First-principles data

At the r2SCAN+D3(BJ)-ATM level, trigonal Ag1 Rh1 S2 (P-3m1, no. 164) (remark: without LO-TO splitting) shows an ω<sub>max</sub>(Γ) of 312 1/cm. At the PBEsol level, orthorhombic As1 Ga1 P4 Sb4 (Imm2, no. 44) shows a formation energy from the elements of 0.25 eV per atom. According to PET-OMat-S (machine-learned potential), tetragonal Si4 Ta3 (I4/mmm, no. 139) has an elastic constant C<sub>44</sub> of 118.0 GPa, a Poisson's ratio (Hill) of 0.262, a longitudinal wave velocity of the polycrystalline aggregate of 5.494 km/s, a transverse sound velocity v<sub>t</sub> of the polycrystalline aggregate of 3.122 km/s and a Θ<sub>D</sub> (elastic) of 415.6 K. At the PET-OMAD-S (machine-learned potential) level, rhombohedral As2 Li4 Sr1 (R-3m, no. 166) shows an elastic constant C<sub>44</sub> of 23.74 GPa, a Poisson's ratio (Hill) of 0.173, a longitudinal wave velocity of the polycrystalline aggregate of 4.873 km/s, a transverse sound velocity v<sub>t</sub> of the polycrystalline aggregate of 3.065 km/s and a Θ<sub>D</sub> (elastic) of 378.1 K. According to r2SCAN, orthorhombic Ga1 Mg2 N4 P1 (Pmn2<sub>1</sub>, no. 31) ((001)-plane biaxial strain: -0.8%) has a lowest zone-center optical phonon frequency (negative if imaginary) of 156.6 1/cm, an average high-frequency dielectric constant of 4.336 and a long-wavelength refractive index n<sub>∞</sub> averaged over polarisation directions of 2.082. According to r2SCAN+rVV10, orthorhombic Mo2 N1 Ta1 (Cmmm, no. 65) has a formation energy from the elements of -0.33 eV per atom. According to HSE06, monoclinic Ba2 Cd1 Ga2 O6 (C2/m, no. 12) has a computed minimum direct band gap of 3.256 eV. At the GAM level, rhombohedral Au1 C1 Nb2 (R-3m, no. 166) shows a formation energy from the elements of -0.11 eV per atom. According to HSE06+BSE, GeSiO4 (Cmmm) (+2% biaxial strain in the (001) plane) has a 589 nm refractive index with excitonic contributions included of 1.966. According to rVV10, hexagonal ordered BCl<sub>1.5</sub>I<sub>1.5</sub> (P-6, no. 174) has a bulk modulus B of 8 GPa. At the MACE-MPA-0 (machine-learned potential) level, MoMnFeAl (P4mm) (+1.2% biaxial strain in the (100) plane) shows a cell volume per atom of 12.9 A^3/atom. According to PBEsol, RbCuS (I4/mmm) has an electron effective mass m* of 0.61 m0. According to WC, orthorhombic C3 Nb2 W1 (Amm2, no. 38) (with the lattice vectors of WMo<sub>2</sub>C<sub>3</sub>) has a DOS near E<sub>F</sub> (about ±0.2 eV) of 0.578 states/eV per atom. At the HSE06 level, monoclinic ordered K<sub>0.5</sub>Rb<sub>0.5</sub>AlTe<sub>2</sub> (P2/m, no. 10) shows a computed minimum direct band gap of 2.686 eV. At the PBEsol level, orthorhombic Al3 Cu1 Ru2 (Cmmm, no. 65) shows a cell volume per atom of 13.0 A^3/atom. At the r2SCAN+D3(BJ)+SOC level, monoclinic Ag1 Au1 Ga2 Se4 (P2/m, no. 10) shows a hole effective mass (harmonic mean over directions) of 0.611 m0 and an enthalpy of mixing ΔH<sub>mix</sub> from the P42/m end members AuGaSe<sub>2</sub> and AgGaSe<sub>2</sub> of 1.441 meV/atom. At the HSE06 level, tetragonal Ca1 Sr1 Zn1 (P4/nmm, no. 129) shows a cell volume per atom of 36.3 A^3/atom. At the SevenNet-0 (machine-learned potential) level, rhombohedral C2 Si1 Zr1 (R3m, no. 160) (remark: doubtful: the cell is unstable against strain in DFT) shows a G<sub>VRH</sub> of 55.73 GPa, a polycrystalline Young's modulus (Hill) of 151.2 GPa, an elastic constant C<sub>11</sub> of 294.6 GPa, an elastic constant C<sub>12</sub> of 132.6 GPa, an elastic constant C<sub>13</sub> of 115.4 GPa and an elastic constant C<sub>33</sub> of 266.8 GPa. According to AM05, rhombohedral Pd1 Pt2 Sb2 (R-3m, no. 166) (remark: without LO-TO splitting) has an ω<sub>max</sub>(Γ) of 179 1/cm. At the LDA level, full-Heusler MnFe<sub>2</sub>Si shows a formation energy from the elements of -0.36 eV per atom. At the SCAN level, BaMgTe2 (R3m) shows a cell volume per atom of 34.0 A^3/atom. According to HSEsol, Cu3AgCl4 (I-42m) (+0.8% biaxial strain in the (001) plane) (remark: without LO-TO splitting) has an ω<sub>max</sub>(Γ) of 244 1/cm. According to HSEsol, orthorhombic ordered Ga<sub>0.6</sub>Al<sub>0.4</sub>As<sub>0.2</sub>Sb<sub>0.8</sub> (Imm2, no. 44) (+1.5% uniaxial deformation along [010]) has a computed minimum direct band gap of 0.838 eV. According to PET-OMat-S (machine-learned potential), cubic Cu1 N1 V3 (Pm-3m, no. 221) has a lowest zone-center optical phonon frequency (negative if imaginary) of 165.3 1/cm. According to PET-OMat-S (machine-learned potential), cubic Ir1 Mg1 Ni1 Zr1 (F-43m, no. 216) has a cell volume per atom of 16.0 A^3/atom. According to PET-MAD-S 1.6 (machine-learned potential), rhombohedral F6 In1 Zn1 (R-3, no. 148) has a formation energy from the elements of -2.32 eV per atom. According to r2SCAN, tetragonal Ba2 Hf1 Se4 (I4/mmm, no. 139) (remark: doubtful) has an electron effective mass m* of 0.24 m0. According to OFR2, orthorhombic ordered Mg<sub>0.5</sub>Zn<sub>0.5</sub>S<sub>0.25</sub>Te<sub>0.75</sub> (Pmm2, no. 25) (+1% uniaxial deformation along [100]) has a computed minimum direct band gap of 1.470 eV. At the PBEsol level, monoclinic ordered Ag<sub>2</sub>ZrSe<sub>1.5</sub>S<sub>1.5</sub> (Cm, no. 8) shows a calculated density of 6.028 g/cm3, a mean nearest-neighbour (NN) spacing of 2.483 Å, an a-axis lattice constant of 19.32 Å, a lattice constant b of 3.871 Å, a unit-cell edge length c of 6.976 Å and a conventional unit cell angle β of 90.07 deg. According to LDA, orthorhombic ordered Al<sub>0.5</sub>In<sub>0.5</sub>OCl (Pmm2, no. 25) has a cell volume per atom of 16.3 A^3/atom. According to vdW-DF3-opt2, Mg2Cd2BeSe5 (Imm2) has a hole effective mass (harmonic mean over directions) of 0.654 m0. According to mBEEF, ScGaAl2N4 (Pm) (at 4 GPa) has a computed minimum direct band gap of 3.820 eV.